DFT results

At the DFT-HSE06 level, B2 cobalt aluminide (Pm-3m) shows a density of states within about 0.4 eV of the Fermi level of 0.261 states/eV per atom and a highest zone-centre vibration of the computed cell of 406.4 cm⁻¹.

At the DFT-HSE06 level, monoclinic barium lanthanum zinc silicide (BaLaZn2Si2) (C2/m) shows a density of states within about 0.4 eV of the Fermi level of 0.427 states/eV per atom.

According to DFT (LDA), monoclinic ordered HfSi0.75Ge0.25 (Pm) has a density of states within about 0.4 eV of the Fermi level of 0.281 states/eV per atom.

According to DFT-r2SCAN, TiNbMoAl (P4mm) has a density of states within about 0.4 eV of the Fermi level of 0.528 states/eV per atom.

According to r²SCAN+D3(BJ), TiAu3 (R-3m) has a density of states within about 0.4 eV of the Fermi level of 0.935 states/eV per atom, a spin polarisation near the Fermi level of 46.87 % and a largest spin moment on one atom of 1.443 μB.

According to DFT (LDA), orthorhombic intermetallic V9TiRe2 (Cmmm) has a density of states within about 0.4 eV of the Fermi level of 1.245 states/eV per atom.

At the DFT-PBEsol level, YLu3Zr2P6 (Amm2) (+1.5% biaxial strain in the (010) plane) shows a density of states within about 0.4 eV of the Fermi level of 0.270 states/eV per atom, an energy relative to the unstrained cell of 7.904 meV/atom and a mean in-plane stress, positive in tension of 4.132 GPa.

According to r²SCAN+rVV10, monoclinic intermetallic V5Mo (P2/m) has a density of states within about 0.4 eV of the Fermi level of 1.309 states/eV per atom.

At the DFT-PBEsol level, tetragonal ferric arsenate (I4_1md) shows a density of states within about 0.4 eV of the Fermi level of 0.253 states/eV per atom, a spin polarisation near the Fermi level of -68.80 %, a shear modulus (Hill average) of 129.3 GPa, a Young's modulus (Hill average) of 328.4 GPa, an elastic constant C11 of 504.2 GPa and an elastic constant C12 of 12.24 GPa.

According to rev-vdW-DF2, orthorhombic indium gold antimonide (In4AuSb5) (Imm2) has a density of states within about 0.4 eV of the Fermi level of 0.445 states/eV per atom.

At the DFT-r2SCAN level, monoclinic intermetallic CrIr2 (C2/m) shows a density of states within about 0.4 eV of the Fermi level of 0.904 states/eV per atom, a shear modulus (Hill average) of 169.4 GPa, a Young's modulus (Hill average) of 421.1 GPa, a highest zone-centre vibration of the computed cell of 250.7 cm⁻¹, a largest spin moment on one atom of 2.368 μB and a Poisson's ratio (Hill average) of 0.243.

At the DFT-r2SCAN level, tetragonal CoCs2Cl5F (I4mm) (remark: doubtful: the run may have ended in a false, metastable or unconverged electronic or spin state) shows a density of states within about 0.4 eV of the Fermi level of 0.576 states/eV per atom and a spin polarisation near the Fermi level of -64.46 %.

According to DFT-r2SCAN, orthorhombic intermetallic Ti2TaAl9 (Fmmm) has a density of states within about 0.4 eV of the Fermi level of 0.327 states/eV per atom.

At the DFT-r2SCAN level, monoclinic intermetallic Pt4Ag (C2/m) shows a density of states within about 0.4 eV of the Fermi level of 1.132 states/eV per atom and a highest zone-centre vibration of the computed cell of 214.3 cm⁻¹.

At the MS0 level, trigonal intermetallic Sr2Au (P-3m1) shows a density of states within about 0.4 eV of the Fermi level of 0.699 states/eV per atom.

According to r²SCAN+D3(BJ), monoclinic SnGe5P6 (Cm) (P = 1.5 GPa) has a density of states within about 0.4 eV of the Fermi level of 0.063 states/eV per atom.